Calculated properties

[GGA-PBEsol] monoclinic LiCuO2 (C2/m): average distance from the Li site to its 6 nearest neighbors = 2.115 Å